Computed values

B₂NP (space group P3m1), (11-20) facet, 4.3 Å film; optB88-vdW (remark: doubtful: it includes the strain energy of another functional's geometry); surface energy σ: 0.72 J/m²
MoGeO₄ (space group Cmmm), (010) facet, 13.4 Å film; AM05 (remark: not the ground state; doubtful); vacuum work function: 5.08 eV
MoAsF (space group R3m); PET-MAD-S 1.6+D3(BJ) (machine-learned potential) (remark: without LO-TO splitting); highest-frequency Γ mode without LO–TO splitting: 468 cm-1
Sn₂CuAg₂Pd₃ (space group Pmm2), point defect As_Sn (site 1 of 2), 25% As; r²SCAN; DOS near EF (about ±0.4 eV): 0.379 states/eV per atom
CdZn₅S₂Se₄ (space group R3); r²SCAN; conduction-band effective mass: 0.15 mₑ
ilmenite-type MgGeO3 (space group R-3), (0001) surface, 4.6 Å film; LDA; ionization potential: 5.14 eV
elemental silver (space group Fm-3m), (311) facet, 12.5 Å film; LDA; DOS near EF (about ±0.2 eV): 0.264 states/eV per atom
GdPt3 (space group Pm-3m), (111) surface, 7.1 Å film; PBEsol; mean nearest-neighbour (NN) spacing: 2.841 Å; slab thickness between the outermost nuclei: 5.034 Å; minimum atomic pair distance r_min: 2.826 Å